DFT results

Task: estimate the GW (G₀W₀@PBE) result for HfTiO4 (P-4m2) (on the lattice of HfSnO4).
Answer: computed bandgap 3.6 eV
In the lab, HfTiO4 (orthorhombic, Pbcn) shows an optical gap of 3.42 eV (nanostructure, nanocrystalline sputtered film, allowed indirect transition, optical transmission).

Task: estimate the PBE+D3(BJ) result for Ga₂SbBi (P4mm) (remark: doubtful).
Answer: density of states within about 0.2 eV of the Fermi energy 0.268 states/eV per atom and average band velocity magnitude at E_F 6.088 10⁵ m/s